{"formula": "lanthanum(III) selenide", "sg": "P2_1/m", "case": "(001)-oriented surface, 8.4 Å thick film", "xc": "LDA", "remark": "doubtful: it includes the strain energy of another functional's geometry", "γ_surf [J m⁻²]": 0.9}
{"formula": "Ag2AuIn", "sg": "I4/mmm", "case": "(100)-oriented surface, 4.1 Å thick film", "xc": "r²SCAN+SOC", "remark": "doubtful: it includes the strain energy of another functional's geometry", "γ_surf [J m⁻²]": 0.8}
{"formula": "Ga3N2P", "sg": "Imm2", "case": "(100)-oriented surface, 8.5 Å thick film", "xc": "r²SCAN", "γ_surf [J m⁻²]": 1.1}
{"formula": "NOSbTh2", "sg": "I-4m2", "case": "(100)-oriented surface, 8.0 Å thick film", "xc": "GGA-PBEsol", "γ_surf [J m⁻²]": 1.4}
{"formula": "CuMoTi6", "sg": "I4/mmm", "case": "(100)-oriented surface, 8.6 Å thick film", "xc": "SOGGA", "remark": "doubtful: it includes the strain energy of another functional's geometry", "γ_surf [J m⁻²]": 2.0}
{"formula": "CaIrO3-type magnesium metagermanate", "case": "(110)-oriented surface, 10.8 Å thick film", "xc": "r²SCAN", "γ_surf [J m⁻²]": 1.8}
{"formula": "AlCrFe2", "sg": "P4/mmm", "case": "(110)-oriented surface, 7.8 Å thick film", "xc": "rev-vdW-DF2", "remark": "doubtful: it includes the strain energy of another functional's geometry", "γ_surf [J m⁻²]": 2.7}
{"formula": "In2BSb3", "sg": "I-4m2", "case": "(100) surface, 8.5 Å film", "xc": "GAM", "remark": "doubtful: it includes the strain energy of another functional's geometry", "γ_surf [J m⁻²]": 0.2}
{"formula": "wurtzite lithium bromide", "case": "(10-10)-oriented surface, 3.6 Å thick film", "xc": "PBEsol+D3", "γ_surf [J m⁻²]": 0.3}
{"formula": "Co2Nb2Rh", "sg": "P4/mbm", "case": "(100)-oriented surface, 6.7 Å thick film", "xc": "SevenNet-0 (machine-learned potential)", "γ_surf [J m⁻²]": 2.0}
{"formula": "C2HfSb2Sc3", "sg": "P3m1", "case": "(11-20)-oriented surface, 6.7 Å thick film", "xc": "HSE", "remark": "doubtful: it includes the strain energy of another functional's geometry", "γ_surf [J m⁻²]": 1.4}
{"formula": "CFeLaN", "sg": "P4/nmm", "case": "(100)-oriented surface, 3.6 Å thick film", "xc": "GGA-PBEsol", "γ_surf [J m⁻²]": 1.8}
{"formula": "Co3Ni3Pt", "sg": "P6_3/m", "case": "(0001)-oriented surface, 4.1 Å thick film", "xc": "GGA-PBEsol", "γ_surf [J m⁻²]": 2.2}
{"formula": "Ba2Ir2BGe2", "sg": "C2/m", "case": "(010) surface, 6.4 Å film", "xc": "r²SCAN", "γ_surf [J m⁻²]": 1.1}
{"formula": "ordered NbW0.5Mo0.5C2", "sg": "P3m1", "case": "(11-20)-oriented surface, 7.4 Å thick film", "xc": "r²SCAN", "γ_surf [J m⁻²]": 3.1}
{"formula": "AgF6V", "sg": "C2/m", "case": "(100)-oriented surface, 7.8 Å thick film", "xc": "GGA-PBEsol", "γ_surf [J m⁻²]": 0.1}
{"formula": "Co4ZnGa3", "sg": "P4/mmm", "case": "(110) surface, 6.0 Å film", "xc": "GGA-PBEsol", "γ_surf [J m⁻²]": 2.0}
{"formula": "wurtzite manganese telluride", "case": "(11-20)-oriented surface, 8.9 Å thick film", "xc": "GGA-PBEsol", "remark": "not the ground state", "γ_surf [J m⁻²]": 0.3}
{"formula": "CaNi4Sn2", "sg": "I4/mcm", "case": "(101)-oriented surface, 8.1 Å thick film", "xc": "HSE", "remark": "doubtful: it includes the strain energy of another functional's geometry", "γ_surf [J m⁻²]": 1.4}
{"formula": "AsNb2Ti", "sg": "I-4", "case": "(100)-oriented surface, 10.2 Å thick film", "xc": "GGA-PBEsol", "γ_surf [J m⁻²]": 2.4}
{"formula": "PdPt3W2", "sg": "Pmm2", "case": "(110)-oriented surface, 6.8 Å thick film", "xc": "r²SCAN", "γ_surf [J m⁻²]": 2.2}
{"formula": "AgAl8", "sg": "I4/mmm", "case": "(110)-oriented surface, 12.1 Å thick film", "xc": "TM", "remark": "doubtful: it includes the strain energy of another functional's geometry", "γ_surf [J m⁻²]": 1.3}
{"formula": "CeIrO6Sr2", "sg": "P2_1/c", "case": "(010)-oriented surface, 5.8 Å thick film", "xc": "HSE", "remark": "doubtful: it includes the strain energy of another functional's geometry", "γ_surf [J m⁻²]": 1.1}
{"formula": "LaCoZn", "sg": "P-62m", "case": "(10-10) surface, 6.1 Å film", "xc": "GGA-PBEsol", "γ_surf [J m⁻²]": 1.3}
{"formula": "YNbSn", "sg": "P4/nmm", "case": "(100) surface, 4.2 Å film", "xc": "MACE-MPA-0 (machine-learned potential)", "γ_surf [J m⁻²]": 1.3}
{"formula": "CaIr2O6", "sg": "P-31m", "case": "(10-11)-oriented surface, 9.9 Å thick film", "xc": "GGA-PBEsol", "γ_surf [J m⁻²]": 0.9}
{"formula": "Mg3La4Y", "sg": "P4/mmm", "case": "(110) surface, 5.4 Å film", "xc": "r²SCAN", "γ_surf [J m⁻²]": 0.8}
{"formula": "platinum monoboride", "sg": "I4/mmm", "case": "(100)-oriented surface, 5.7 Å thick film", "xc": "PET-MAD-S 1.6 (machine-learned potential)", "γ_surf [J m⁻²]": 2.2}
{"formula": "CuPd4Sn", "sg": "C2/m", "case": "(100)-oriented surface, 9.0 Å thick film", "xc": "r²SCAN", "γ_surf [J m⁻²]": 1.3}
{"formula": "AuC2Na", "sg": "P4/mmm", "case": "(110)-oriented surface, 10.5 Å thick film", "xc": "PBEsol+D3", "remark": "doubtful: it includes the strain energy of another functional's geometry", "γ_surf [J m⁻²]": 0.4}
{"formula": "Cu2Ni5Ti", "sg": "I4/mmm", "case": "(100)-oriented surface, 9.0 Å thick film", "xc": "MACE-MPA-0 (machine-learned potential)", "γ_surf [J m⁻²]": 2.1}
{"formula": "LaMg2Pd", "sg": "Cmcm", "case": "(110)-oriented surface, 11.9 Å thick film", "xc": "HSE", "remark": "doubtful: it includes the strain energy of another functional's geometry", "γ_surf [J m⁻²]": 1.0}